Simulation summary

r2SCAN+U predicts that MgCrV(PO<sub>4</sub>)<sub>2</sub>F<sub>2</sub> (space group P-1) (at 300 kelvin) has a lattice thermal conductivity within one 100 nm grain (a) of 5.9 W/(m K), a lattice thermal conductivity within one 100 nm grain (b) of 8.2 W/(m K) and a lattice thermal conductivity within one 100 nm grain (c) of 5.0 W/(m K).
r2SCAN meta-GGA gives BaTb<sub>2</sub>ZnO<sub>5</sub> (space group Pnma) a rms displacement at 298 K (Ba, a) of 0.086 Å, a rms displacement at 298 K (Ba, b) of 0.083 Å, a rms displacement at 298 K (Ba, c) of 0.094 Å, a rms displacement at 298 K (Tb, a) of 0.060 Å, a rms displacement at 298 K (Tb, b) of 0.063 Å and a rms displacement at 298 K (Tb, c) of 0.062 Å.
HSE06+SOC gives electron transport in SrCaSi (space group Pnma) a highest power factor over relaxation time (300 K) of 6.8 ×10¹⁰ W/(m K² s), a highest power factor over relaxation time (600 K) of 22 ×10¹⁰ W/(m K² s) and a highest power factor over relaxation time (900 K) of 38 ×10¹⁰ W/(m K² s).
r2SCAN and HSE06 predicts that Gd<sub>3</sub>OsO<sub>7</sub> (space group Amm2) (remark: signs depend on the cell's orientation) has a piezoelectric stress coefficient (e15) of 0.09 C/m², a piezoelectric stress coefficient (e24) of -0.04 C/m², a piezoelectric stress coefficient (e31) of 1.08 C/m², a piezoelectric stress coefficient (e32) of -1.09 C/m² and a piezoelectric stress coefficient (e33) of -4.69 C/m².